First-principles data

| Formula | Symmetry | System | Method | Nearest-neighbor C-Al distance (charge state -1) [Å] | Displacement of C from the lattice site in charge state -1 [Å] |
|---|---|---|---|---|---|
| ordered AlSb0.5As0.5 | P-4m2, tetragonal | point defect C_Sb, an ordered alloy | HSE | 2.03 | 0.01 |